First-principles data

(11-20)-oriented VNiGa surface (P-6m2), 4.1 Å film | DFT (PBEsol) | work function 4.8 eV
(010)-oriented Mg2Y3Au3In surface (Amm2), 6.5 Å film | TASK | work function 2.9 eV
(11-20)-oriented TaCu2 surface (P6/mmm), 4.2 Å film | vdW-DF3-opt1 | work function 4.9 eV
CaLa4Au5, (110) film, about 10 Å thick ({110} on the underlying cubic axes) | DFT (PBEsol) | work function 2.9 eV
RhAl3 (P63/mmc), (11-20) surface, 10.6 Å film | r2SCAN+D3(BJ) | work function 4.6 eV
(010)-oriented eta-AuSn4 surface (Ccce), 5.9 Å film | r2SCAN meta-GGA | work function 3.8 eV
(10-10)-oriented Pd2AgZn6 surface (P-62m), 19.2 Å film | HSE06 hybrid DFT | work function 4.6 eV
Fe5Co3Pd2 (P4/mmm), (101) surface, 10.8 Å film | r2SCAN meta-GGA | work function 4.1 eV
(10-10)-oriented Sc3RhPd2Ga3 surface (P-62m), 19.0 Å film | r2SCAN meta-GGA | work function 3.9 eV
CoNiAs (P-62m), (10-10) surface, 20.8 Å film | DFT (PBEsol) | work function 4.9 eV
Au8Ag3 (C2/m), (100) surface, 8.8 Å film | HSE06 hybrid DFT | work function 4.8 eV
(010)-oriented AgTeI surface (C2/m), 6.3 Å film | r2SCAN meta-GGA | work function 5.5 eV
(101)-oriented Hf4NbZn5 surface (P4/mmm), 9.8 Å film | HSE06 hybrid DFT | work function 4.0 eV
Pt2Pd2Ni5 (C2/m), (100) surface, 15.6 Å film | HSE06 hybrid DFT | work function 4.5 eV
(110)-oriented Zr5C2N3 surface (I4/mmm), 4.6 Å film | DFT-LDA | work function 3.0 eV
GeSb2Te4, neutral Ge vacancy in a sheet, 28-atom cell | DFT (PBEsol) (remark: doubtful) | work function 5.3 eV